First-principles data

SiHF adsorbed on the W (110) facet by rev-vdW-DF2 -> closest Si(ads)–W(surf) contact 2.45 angstrom, closest H(ads)–W(surf) contact 1.83 angstrom, intra-adsorbate F–Si bond length 1.61 angstrom, intra-adsorbate Si–H bond length 1.74 angstrom